Computed values

Q: What does r2SCAN+rVV10 give for amorphous La59Ti28Al8Hf5 oxide (remark: a learned potential made the glass)?
A: The Cahill-Pohl lower limit to the thermal conductivity at room temperature is 0.83 W m-1 K-1, the Cahill-Pohl minimum thermal conductivity at high temperature is 0.91 W m-1 K-1, the longitudinal speed of sound is 4.84 km s⁻¹ and the transverse sound velocity vt is 2.45 km s⁻¹.

Q: What does r2SCAN+rVV10 give for amorphous Pb20Zr20O60 (remark: a learned potential made the glass; this method failed its lab check; its conductivities tend to be low)?
A: The Allen-Feldman thermal conductivity at 100 K is 0.265 W m-1 K-1, the Allen-Feldman thermal conductivity at 150 K is 0.368 W m-1 K-1, the Allen-Feldman thermal conductivity at 200 K is 0.442 W m-1 K-1, the Allen-Feldman thermal conductivity at 250 K is 0.493 W m-1 K-1, the Allen-Feldman thermal conductivity at 400 K is 0.571 W m-1 K-1 and the Allen-Feldman thermal conductivity at 500 K is 0.594 W m-1 K-1.

Task: estimate the r2SCAN meta-GGA result for FeB glass (atomic ratio Fe:B = 74:26) (remark: a learned potential made the glass).
Answer: harmonic specific heat at 100 K 0.226 kJ/(kg K), harmonic specific heat at 150 K 0.331 kJ/(kg K), harmonic specific heat at 200 K 0.398 kJ/(kg K), harmonic specific heat at 250 K 0.441 kJ/(kg K), harmonic specific heat at room temperature 0.471 kJ/(kg K) and harmonic specific heat at 400 K 0.506 kJ/(kg K)

Q: What does a learned potential give for amorphous GeTeS (atomic ratio Ge:Te:S = 23:32.3:44.7)?
A: The volumetric mass density is 3.775 g/cm^3, the number of atoms per unit volume is 31.443 atoms/nm³ and the MCN is 2.518.

Q: What does r2SCAN+rVV10 give for amorphous Ta19.4La7.7Al5.2O67.7 (remark: a learned potential made the glass; this method failed its lab check; its conductivities tend to be low)?
A: The Allen-Feldman thermal conductivity at 100 K is 0.360 W m-1 K-1, the Allen-Feldman thermal conductivity at 150 K is 0.486 W m-1 K-1, the Allen-Feldman thermal conductivity at 200 K is 0.580 W m-1 K-1, the Allen-Feldman thermal conductivity at 250 K is 0.649 W m-1 K-1, the Allen-Feldman thermal conductivity at 400 K is 0.767 W m-1 K-1 and the Allen-Feldman thermal conductivity at 500 K is 0.805 W m-1 K-1.

Q: What does r2SCAN meta-GGA give for amorphous W68Fe16Mo16 (remark: a learned potential made the glass; some cells are partly ordered)?
A: The density d is 15.9 g/cm^3.

Task: estimate the r2SCAN+rVV10 result for amorphous Al33.5Hf2.7Si2.7O61.1 (remark: a learned potential made the glass).
Answer: average Al Born effective charge Z* 2.81 e, average Hf Born effective charge Z* 4.47 e, average O Born effective charge Z* -1.88 e and average Si Born effective charge Z* 3.26 e

Q: What does r2SCAN meta-GGA give for CoNiFeB glass (atomic ratio Co:Ni:Fe:B = 31:26:23:20) (remark: a learned potential made the glass)?
A: The harmonic specific heat at 500 K is 0.486 kJ/(kg K) and the harmonic specific heat at 600 K is 0.494 kJ/(kg K).

Q: What does r2SCAN+rVV10 give for amorphous Si–Al–O–N (21.1 at.% Si, 15.9 at.% Al, 56.7 at.% O and 6.3 at.% N) (remark: a learned potential made the glass; this method failed its lab check; its conductivities tend to be low)?
A: The Allen–Feldman thermal conductivity κAF at room temperature is 1.08 W m-1 K-1 and the thermal diffusivity κ/(ρc) at room temperature is 0.531 mm²/s.

Q: What does r2SCAN+rVV10 give for amorphous In76Si24 oxide (remark: a learned potential made the glass)?
A: The electronic contribution to the dielectric constant is 3.85 and the total static dielectric constant is 13.5.

Task: estimate the r2SCAN+rVV10 result for amorphous Al22.8Ta12.3O64.9 (remark: a learned potential made the glass).
Answer: harmonic specific heat at 500 K 0.547 kJ/(kg K) and harmonic specific heat at 600 K 0.573 kJ/(kg K)

Task: estimate the r2SCAN+rVV10 result for amorphous Al30.8La9.2O60 (remark: a learned potential made the glass).
Answer: volumetric mass density 4.068 g/cm^3, E 117.097 GPa, mean cation coordination number 5.021, average bond distance 2.029 Å and energy of formation from the elements -3.370 eV atom⁻¹